| Crystal | Symmetry | System | Method | Theoretical direct band gap [eV] |
|---|---|---|---|---|
| Na3GaI4 | I4/mmm | -3% uniaxial strain along [110] | MS2 | 2.188 |